Simulation summary

[LDA] polar orthorhombic (Pca21) ZrO2 with Sr on 6.25% of the cation sites and W on 6.25% of the cation sites, stress-free, one quasi-random Zr28Sr2W2O64 cell, single domain, axis 1 the long one and 3 along the polarization as counted from fluorite (remark: not checked against measurements): stiffness coefficient C44 = 78 GPa, stiffness coefficient C55 = 80 GPa, stiffness coefficient C66 = 116 GPa
[r2SCAN] cation–anion codoped Pca2₁ Hf0.5Zr0.5O2 (Y on 6.25% of cation sites, Cl on 3.12% of anion sites), stress-free, one quasi-random Hf15Zr15Y2O62Cl2 cell, single domain, axis 1 the long one and 3 along the polarization as counted from fluorite (remark: not checked against measurements): stiffness coefficient C44 = 84 GPa, stiffness coefficient C55 = 82 GPa, stiffness coefficient C66 = 116 GPa
[r2SCAN] Pca21 HfO2 with Se replacing 3.12% of the anions, stress-free, Hf32O62Se2 cell, single domain, axis 1 the long one and 3 along the polarization as counted from fluorite (remark: not checked against measurements): stiffness coefficient C44 = 66 GPa, stiffness coefficient C55 = 87 GPa, stiffness coefficient C66 = 129 GPa
[PBEsol] polar o-ZrO2 co-doped on the cation sublattice with Zn (6.25%) and Mo (6.25%), stress-free, one quasi-random Zr28Zn2Mo2O64 cell, single domain, axis 1 the long one and 3 along the polarization as counted from fluorite (remark: not checked against measurements): stiffness coefficient C44 = 72 GPa, stiffness coefficient C55 = 69 GPa, stiffness coefficient C66 = 94 GPa
[PBEsol] polar o-ZrO2 co-doped on the cation sublattice with Mg (6.25%) and Nb (12.5%), stress-free, one quasi-random Zr26Nb4Mg2O64 cell, single domain, axis 1 the long one and 3 along the polarization as counted from fluorite (remark: not checked against measurements): stiffness coefficient C44 = 74 GPa, stiffness coefficient C55 = 74 GPa, stiffness coefficient C66 = 110 GPa
[PBEsol] polar orthorhombic (Pca21) ZrO2 with Ho on 6.25% of the cation sites and compensating vacancies on 1.56% of the O sites, stress-free, one quasi-random Zr30Ho2O63 cell, single domain, axis 1 the long one and 3 along the polarization as counted from fluorite (remark: not checked against measurements): stiffness coefficient C44 = 76 GPa, stiffness coefficient C55 = 72 GPa, stiffness coefficient C66 = 106 GPa
[r2SCAN] cation–anion codoped Pca2₁ HfO2 (Y on 6.25% of cation sites, H on 3.12% of anion sites), stress-free, one quasi-random Hf30Y2O62H2 cell, single domain, axis 1 the long one and 3 along the polarization as counted from fluorite (remark: not checked against measurements): stiffness coefficient C44 = 93 GPa, stiffness coefficient C55 = 86 GPa, stiffness coefficient C66 = 126 GPa
[PBEsol] ZrO2:N,Cl in the polar Pca21 orthorhombic phase, 1.56% N and 1.56% Cl anion-site substitution, stress-free, Zr32O62NCl cell, single domain, axis 1 the long one and 3 along the polarization as counted from fluorite (remark: not checked against measurements): stiffness coefficient C44 = 78 GPa, stiffness coefficient C55 = 82 GPa, stiffness coefficient C66 = 116 GPa
[PBEsol] polar orthorhombic (Pca2_1) ZrO2, Mg on 3.12% of cation sites, compensating O vacancies on 1.56% of O sites, uncompensated O vacancies on 3.12% of O sites, stress-free, one quasi-random Zr31MgO61 cell, single domain, axis 1 the long one and 3 along the polarization as counted from fluorite (remark: not checked against measurements): stiffness coefficient C44 = 68 GPa, stiffness coefficient C55 = 71 GPa, stiffness coefficient C66 = 103 GPa
[LDA] Hf0.25Zr0.75O2 (polar orthorhombic Pca2₁) doped with La on 6.25% of the cation sublattice and charge-balanced by vacancies on 1.56% of O sites, stress-free, one quasi-random Zr23Hf7La2O63 cell, single domain, axis 1 the long one and 3 along the polarization as counted from fluorite (remark: not checked against measurements): stiffness coefficient C44 = 84 GPa, stiffness coefficient C55 = 83 GPa, stiffness coefficient C66 = 114 GPa
[LDA] HfO2 (polar orthorhombic Pca2₁) doped with K on 6.25% of the cation sublattice and charge-balanced by vacancies on 4.69% of O sites, stress-free, one quasi-random Hf30K2O61 cell, single domain, axis 1 the long one and 3 along the polarization as counted from fluorite (remark: not checked against measurements; the polar phase is strongly distorted): stiffness coefficient C44 = 73 GPa, stiffness coefficient C55 = 80 GPa, stiffness coefficient C66 = 86 GPa
[PBEsol] polar o-HfO2 co-doped on the cation sublattice with Sc (3.12%) and V (3.12%), stress-free, one quasi-random Hf30ScVO64 cell, single domain, axis 1 the long one and 3 along the polarization as counted from fluorite (remark: not checked against measurements): stiffness coefficient C44 = 84 GPa, stiffness coefficient C55 = 81 GPa, stiffness coefficient C66 = 120 GPa
[r²SCAN+rVV10] polar o-ZrO2 co-doped on the cation sublattice with Sr (6.25%) and Nb (12.5%), stress-free, one quasi-random Zr26Nb4Sr2O64 cell, single domain, axis 1 the long one and 3 along the polarization as counted from fluorite (remark: not checked against measurements): stiffness coefficient C44 = 75 GPa, stiffness coefficient C55 = 69 GPa, stiffness coefficient C66 = 101 GPa